Formula & Case & Method & Remark & Result \\
\hline
PbTiO$_{3}$ crystallized in a perovskite lattice & stress-free P4mm crystal, a ≤ b ≤ c along the pseudocubic cell edges & GGA-PBEsol & not checked against measurements; functionals give different forms of the perovskite cell & mean polar off-centring of titanium along the a axis 0.000 Å; mean polar off-centring of titanium along the b axis 0.000 Å; mean polar off-centring of titanium along the c axis 0.376 Å \\
clean Rh(111) & I atom (in ISi; bonded to Si) of reacted SiI4 (split into ISi (on Rh) and 3 × I (on Rh)), coverage 1.01 × 10¹⁴ cm⁻² & r²SCAN on r²SCAN+rVV10 geometries & other products may be lower & ground-state QTAIM charge of I -0.53 e \\